DFT results

Formula  System  Method  Remark  Total energy referenced to the bulk rutile structure (space group P42/mnm) [meV per cation]  Relative energy of the corresponding bulk phase (bulk rutile, P42/mnm, taken as zero) [meV per cation]
a free-standing (111) film of 6 cation layers cut from brookite (Pbca) TiO2  indexed on a 9.2 × 5.4 × 5.1 Å cell, bare  r2SCAN+rVV10  not checked against measurements; these methods wrongly put other TiO2 phases below rutile  218.0  -15.8